HSE06 predicts that a neutral Cu interstitial in In3As2Sb [P-3m1] (24-atom cell) has a D(E) averaged from about 0.4 eV below to about 0.4 eV above E_F of 0.369 states/eV per atom.